Computed values

| crystal | case | method | remark | reaction energy at infinite separation of the adsorbed species [eV] |
|---|---|---|---|---|
| the reaction Ru(chd)(CO)3* + O* → Ru(cyclo[CH2CHCHCHCHCH])(CO)3* + OH* on Ru(10-11) | chd: 1,3-cyclohexadiene | RPBE//rev-vdW-DF2 | this method puts whole depositions too far uphill; an adsorbate's ring lies on the surface, and has nearly left its metal | -0.14 |
| dissociation step *Al(CH3)Cl → *AlCl + *CH3 on the (100) facet of Rh | - | r²SCAN+rVV10//rev-vdW-DF2 | this method puts whole depositions too far uphill | -0.48 |